Simulation summary

ZrWC in P4_2/mcm; PET-MAD-S 1.6 (machine-learned potential); energy per atom referenced to the Ima2 atomic arrangement: 2.389 meV per atom